Simulation summary

We ran PBEsol on trigonal Cu3 Hg2 Pd1 (P-3m1, no. 164) and found that its density of states within about 0.4 eV of the Fermi level is 0.314 states/eV per atom, its highest zone-centre vibration of the computed cell is 182.5 cm⁻¹ and its energy of mixing from PdCu and HgCu in the Pm-3m structure is -40.21 meV/atom.
We ran revTPSS on orthorhombic Nb3 Ta2 W1 (Cmmm, no. 65) and found that its density of states within about 0.4 eV of the Fermi level is 1.201 states/eV per atom.